Computed values

HSE06 predicts that ZnInMoO4 (Imma) has a calculated band gap of 1.6 eV.
r2SCAN+U predicts that NiSO4 (Pmn21) has a mean electron mass of 13.00 electron masses.
r2SCAN predicts that Sr2AuIn3 (Cm) has a states at Fermi level with spin-orbit coupling of 0.48 per eV per atom.
r2SCAN predicts that Sc6P5 (C2/m) has a mean Bader basin volume (Sc) of 13.1 Å³ and a mean Bader basin volume (P) of 28.2 Å³.